Calculated properties

CoAg, (11-20) film, about 8 Å thick ({110} on the underlying cubic axes), with Pd for the outermost Ag | LDA | electron work function 4.83 eV
ScTaMo$_4$ (F$\bar{4}$3m), neutral Mo vacancy, 24 atoms per supercell | PBE | average outward breathing displacement of the defect's nearest neighbours -0.150 Å | maximum host-atom displacement 0.162 Å
Sb$_3$In$_2$GaSe$_6$Te$_3$, two-dimensional crystal | HSE06 (remark: doubtful) | ionization potential 4.87 eV
NbWS$_2$Se$_2$ (P3m1), Sb at the Se position (next to 3 Nb), 1-in-8 replacement | r2SCAN+D3(BJ) | substitution energy E$_{sub}$ 1.74 eV
Si2GeO6 (C2), neutral Ge-on-Si antisite, 36-atom cell | HSE06@PBE | calculated largest energy gap near the Fermi level 6.210 eV | calculated gap between the highest occupied and lowest unoccupied levels 6.210 eV
In3GaSbP3 (Amm2) | PBEsol (remark: doubtful: the gap is so narrow that the bands may be crossed or inverted) | calculated energy band gap 0.12 eV
Na$_4$HgP$_2$ (R$\bar{3}$m), Sn at the P position, 1-in-8 replacement | PET-OMat-S (machine-learned potential) | substitution energy E$_{sub}$ 1.30 eV
ordered MgSbSe$_{1.5}$S$_{1.5}$, two-dimensional crystal | PBE (remark: doubtful) | EA 4.84 eV